Simulation summary

PbNaO2 (P4/mmm, tetragonal) | DFT (PBE) | bulk modulus K: 91 GPa
ScBi2TiO6 (R3, rhombohedral) | SevenNet-l3i5 (machine-learned potential) | bulk modulus K: 54 GPa
theta-Al2O3 (C2/m) | CHGNet 0.3.0 (machine-learned potential) | bulk modulus K: 165 GPa; vs observed: Al2O3 (phase not stated): bulk modulus 257 GPa (ceramic, high purity)
elemental iron (Fe) (Fm-3m, cubic) | MACE-MPA-0 (machine-learned potential) | bulk modulus K: 64 GPa; vs observed: Fe (bcc, Im-3m): bulk modulus 160 GPa